First-principles data

Task: estimate the r²SCAN result for orthorhombic F2 H1 Li3 (space group Immm) (remark: without LO-TO splitting).
Answer: highest phonon wavenumber at q = 0 (without LO–TO splitting) 994 1/cm